Calculated properties

With DFT-r2SCAN, we obtain for Mn at the Ir(111)/TiN(111) coincidence interface with Ti-terminated TiN (substituting on the most compressed Ir site, one solute atom per 1.02 nm², matched at 16:13 surface cells, rotated by 13.9°, TiN strained by 0.8% and 0.8%) (remark: not checked against measurements; an idealized interface, with no sites tried inside the TiN) a dopant or impurity segregation energy, bulk Ir substitutional site as zero (negative if trapped) of 0.01 eV.
With DFT-r2SCAN, we obtain for Cu in the symmetric tilt Σ3(112)/[1-10] GB of fcc Ir (substituting for Ir 3.7 Å from the boundary plane, one solute atom per 0.72 nm²) (remark: this method missed its lab check) a dopant or impurity segregation energy, bulk Ir substitutional site as zero (negative if trapped) of -0.22 eV.